DFT results

Compound & Case & Method & Remark & log10 of the net rate per site in s⁻¹ at 150 °C, for this reaction in the absence of competing ones & log10 of the net rate per site in s⁻¹ at 250 °C, for this reaction in the absence of competing ones & log10 of the net rate per site in s⁻¹ at 350 °C, for this reaction in the absence of competing ones & log10 of the net rate per site in s⁻¹ at 450 °C, for this reaction in the absence of competing ones \\
\hline
bare (110) face of molybdenum & reaction C8H17S* → C8H17* + S* at a full inhibitor layer of 1-octanethiol (bound by OctSH → C8H17S* + ½ H2; 5.9 per nm²), 1.54 nm² supercell & transition-state theory on rev-vdW-DF2//r2SCAN+rVV10 & r2SCAN+rVV10 missed its lab check on layers' densities and losses; the product can fall back, so it assumes a further step that takes 1 s; the products may lie far above their lowest places; with estimated vibrations & -1.3 & -1.1 & -0.9 & -0.8 \\
amorphous HfO$_{2}$ with 6.7×10¹⁴ OH/cm² & reaction C6H15OSi* + H2O → C6H16OSi + OH* at a full inhibitor layer of butyl(dimethylamino)dimethylsilane (bound by SiMe2(nBu)(NMe2) + H* → SiC6H15* + C2H7N; 2.5 per nm²), 1.19 nm² supercell, gas pressure 10 Pa & transition-state theory on rev-vdW-DF2//r2SCAN+rVV10 & r2SCAN+rVV10 missed its lab check on layers' densities and losses; crowded by its periodic images; one patch of a glass that a learned potential made; other bonds change too; the loss may only thin the layer & 1.6 & 2.8 & 3.3 & 3.1 \\